Computed values

HSE06 ΔSCF on r2SCAN geometries run on amorphous In-Ga-Zn oxide (In:Ga:Zn = 2:1:2), O atom (neighbours In at 2.09 Å (which has 5 O), In at 2.12 Å (4 O), In at 2.23 Å (6 O), In at 2.47 Å (7 O); 2.52 Å from the defect) at an O vacancy (charge 0; the missing O was bonded to 3 In; nearest metals In at 1.8 Å, In at 1.9 Å, In at 2.5 Å, In at 3.2 Å and Zn at 3.5 Å) (remark: not checked against measurements; a learned potential made the glass) finished: oxygen 1s core-level binding energy minus its mean value in the film without defects = 0.07 eV
PBEsol run on hydroxylated α-Al₂O₃(0001) with a bridging OH density of 15.3 nm⁻², band of the symmetric Si-C stretch of CH3 bonded to Si (mixed with the skeletal bend at Al bonded to six O; one mode per cell) at the reacting site after the step O-H* + SiMe3Cl → O-SiMe3* + HCl, computational cell 1.4 nm² in area (remark: such values missed their lab check in r2SCAN+rVV10; the product may have lower forms; less sure, as it couples to atoms that were held) finished: harmonic wavenumber = 628 cm⁻¹
PBEsol on r2SCAN geometries run on silicon carbide (SiC) (P6₃mc), C primary knock-on atom (PKA), 4H, one of the symmetry-inequivalent sites, CN = 4 (Si), 192-atom box, 0 K, E_PKA = 42.8 eV, directed toward a NN ~3° off the bond line, 3° to the closest NN direction, 68° to c, impact parameter b = 0.1 Å for Si at 1.9 Å downrange, single run (remark: not checked against measurements) finished: total formation energy of the relaxed residual defects = 14.98 eV
DD-r2SCAN run on IGZO (InGaZnO₄) (P2/m), missing In atom paired with H in an interstitial position, chemically ordered cations, lowest-energy relaxed structure in each charge state (remark: the supercell may bias an open shell's anisotropy; not checked against measurements) finished: minimum principal component of the elastic dipole tensor, charge state -1, Fermi level at the valence band maximum (positive for expansion) = -2.3 eV, elastic dipole tensor, middle principal component, q = -1, EF at VBM, positive if the defect expands the lattice = 2.6 eV, P_max(q = -1, EF = E_VBM), largest eigenvalue of the elastic dipole tensor (positive = expansion) = 3.1 eV
PBE0-D3(BJ) run on gaseous RhCl (remark: spin-orbit coupling is treated only roughly) finished: central-atom-to-ligand Rh-Cl distance = 2.256 Å, IAO charge on the central Rh = 0.54 e, QTAIM charge on the central Rh = 0.55 e
B3LYP-D4/C-PCM run on second transition structure in the reaction where HF cleaves the Si–N bond of Si(NH₂)(OH)₂–N(SiH₃)₂ (a molecular model of silicon nitride) in water, 3 further explicit waters, etchant at 1 mol/L, associative path; at this point: H transfer finished: silicon–nitrogen separation along the bond to the leaving group = 1.949 Å, magnitude of the unstable-mode frequency = 434 cm⁻¹
ωB97X-D3(BJ) run on transition state for H₂O + Si(NH₂)(OSiH₃)₃ → NH₃ + Si(OH)(OSiH₃)₃ in the gas phase, singlet path; second reactant: a molecular model of an amino group on oxide; surface modeled: silicon oxynitride finished: abs(ν_imag) = 202 cm⁻¹, r_O–Si (extra reactant–reactant bond) = 2.03 Å, bond order (Mayer) of the additional O···Si bonding interaction between the reactants = 0.48, net Hirshfeld charge on the first reactant moiety = -0.02 e
r2SCAN+rVV10 run on InF₃ surface with (01-12) orientation, top In atom (originally bonded to 6 F) carrying 3 Me2amd (the surface has 3 F fewer; Me2amd = N,N'-dimethylacetamidinate), periodic surface cell, 1.17 nm² in area (remark: a state may be metastable; crowded by its periodic images) finished: net Bader charge on the In atom = 1.91 e, combined Bader charge of the ligands = -1.36 e, distance the In atom is displaced outwards = 1.94 Å, length of the shortest bond between In and a surface atom = 2.12 Å, number of remaining In–surface bonds = 2
B2GP-PLYP-D3(BJ)//ωB97X-D3(BJ) run on gaseous iPr-fmd, name: the neutral radical of the N,N'-diisopropylformamidinato ligand finished: EA (adiabatic) = 2.07 eV
rev-vdW-DF2 run on reaction Cu(P(CH3)3)(acac)* → Cu(acac)* + P(CH3)3* on Al-terminated θ-CuAl2(001), acac: acetylacetonate (remark: the barrier may be far too high, as the path may not begin at the reactant's lowest pose) finished: copper-phosphorus distance in the activated complex (bond being broken) = 3.51 Å, magnitude of the TS imaginary frequency with the slab atoms held fixed = 53 cm⁻¹, q_Bader(ads) at the TS = -3.34 e, change in forward activation energy on including zero-point energy = -0.03 eV
r2SCAN on HSE06 geometries run on Si2N2O (Cmc21), vacancy of N, charge +2, spin 1/2, about C1 symmetry, nucleus: Si with 1 O at 1.59 Å and 2 N at 1.69 to 1.70 Å, with the most spin (remark: this charge is never the stable one) finished: Voronoi spin population of the atom = 0.352 electrons
transition-state theory on HSE06-D3(BJ)//r2SCAN+rVV10 run on H-covered GaN(0001)-2×2 with N adatoms, reaction In(CH3)3(g) + H* → In(CH3)2* + CH4(g) (exchange with a surface group; the molecule's C atom bonds to the surface group's H atom, and the rest of the molecule stays on the surface) at a surface N adatom, 1.05 nm² cell (remark: not checked against measurements) finished: log10 of the reaction rate per free site in s⁻¹ from the gas at 1 Torr and 700 °C = -1.0, log10 of the reaction rate per free site in s⁻¹ from the gas at 1 Torr and 900 °C = -0.6, log10 of the reaction rate per free site in s⁻¹ from the gas at 1 Torr and 1100 °C = -0.3, log10[k(700 °C)/s⁻¹], starting from the adsorbed state = 5.1, log10[k(900 °C)/s⁻¹], starting from the adsorbed state = 6.3, log10[k(1100 °C)/s⁻¹], starting from the adsorbed state = 7.2
r2SCAN+rVV10 run on P21/c monoclinic phase of ZrO₂ with La dopants on 3.12% of cation sites and Nb co-dopants on 3.12%, cell and ions relaxed to zero stress, single Zr₃₀LaNbO₆₄ SQS cell finished: density = 5.882 g cm⁻³, effective IR-active phonon frequency = 340 cm⁻¹
transition-state theory on rev-vdW-DF2//r2SCAN+rVV10 run on bare TiN(100), tricarbonyl(cycloheptatriene)molybdenum adsorbed on a full inhibitor layer of butylphosphonic acid (bound by BuPO3H2 → PC4H10O3* + ½ H2; 5.6 per nm²), less one molecule per cell,, 1.78 nm² cell, gas at 10 Pa (remark: not checked against measurements; its electronic state is in doubt; with estimated vibrations) finished: log10 of the fractional coverage of physisorbed or chemisorbed intact molecules in equilibrium with the gas at 250 °C, not counting reactions = -10.3
B3LYP-D4/C-PCM with no outer waters run on [Sn(HO₂)(OH)₄(H₂O)]⁻ in aqueous solution, octahedral, singlet, ligand bound by 1 O, protonated at O; ligand, in any protonation state: peroxide finished: bond distance d(O–H) for the H with the most positive atomic charge = 0.972 Å, ZPE correction = 243.9 kJ/mol, coordination number of Sn = 6
ωB97M-V//r2SCAN+rVV10 run on TiCl4 adsorbed on bare rutile TiO2(110), coverage 0.87 per nm², intact (remark: not checked against measurements; depends on the slab's thickness; at best metastable, as a reacted form is lower in r2SCAN+rVV10) finished: E_ads (negative for stable adsorption) = -0.82 eV
PBEsol run on perovskite SrTiO3 with 1 Sc for Ti and 1 interstitial H in 4 formula units, lowest arrangement found, stress-free, space group P1, pseudocubic axes a ≤ b ≤ c (remark: the same calculation in PBEsol on the r2SCAN+rVV10 structure missed its lab check) finished: optical dielectric constant along the a axis = 5.63, ε^∞_bb = 5.17, optical permittivity ε∞ along c = 5.28
optB88-vdW//rev-vdW-DF2 run on CH₃O adsorbed on tetragonal MoSi₂(110) with mixed Mo/Si termination (remark: the same calculation in rev-vdW-DF2 missed its lab check) finished: formation energy relative to CH₄(g), H₂O(g) and H₂(g) = 0.09 eV
rev-vdW-DF2 run on A15 trimolybdenum silicide finished: E_form = -0.30 eV/atom; vs expt.: formation enthalpy -125.2 kJ/mol (single crystal, 298 K)
HSE06 on r2SCAN geometries run on amorphous indium gallium zinc oxide with an atomic ratio of In:Ga:Zn = 10:1:1, O atom (bonded to 3 In; 3.26 Å from the defect) at interstitial H (charge +1; as a hydroxyl; nearest metals In at 2.5 Å, In at 2.7 Å, Zn at 2.7 Å, In at 2.9 Å and In at 3.1 Å) (remark: such values missed their lab check; a learned potential made the glass) finished: ¹⁷O quadrupolar coupling constant C_Q = 5.60 MHz
HSE06 on r2SCAN geometries run on amorphous indium gallium zinc oxide with an atomic ratio of In:Ga:Zn = 3:1:2, H that isn't a hydroxyl's at an O vacancy holding one H (charge 0; with one electron trapped on metals) (remark: not checked against measurements; a learned potential made the glass; such forms are almost never the stable ones; most sites may ionize in a larger cell) finished: ¹H hyperfine Fermi contact term (4-site average) = 56 MHz, ¹H hyperfine Fermi contact term (minimum over 4 sites) = 17 MHz, isotropic ¹H HFCC (max. of 4 sites) = 98 MHz, 1σ scatter of the ¹H Fermi contact coupling over 4 sites = 33 MHz
HSE06 run on beta-silicon nitride, Cr incorporated on the Si sublattice, charge 0, spin 1, about Cs symmetry, nucleus: N with 2 Si at 1.71 to 1.72 Å and 1 Cr at 1.84 Å, 1.84 Å from the atom with the most spin, mean of 2 alike finished: p-orbital spin population in the atom's PAW sphere = -0.002 electrons
optB88-vdW//rev-vdW-DF2 run on reaction RhCp(CO)* → Rh(Cp)* + CO* on Si-terminated MnP-type RhSi(011) (axes b < a < c) (remark: this method puts whole depositions too far uphill) finished: energy of reaction with all species adsorbed separately = -0.12 eV
DD-PBE0 on r2SCAN geometries run on an extra Ga atom in hydrogenated amorphous silicon carbide (SiC:H) with 42% H, charge 0, mean over cells' lowest sites (remark: not checked against measurements; the glass is a bond-switching model) finished: insertion energy relative to an isolated Ga atom = -0.68 eV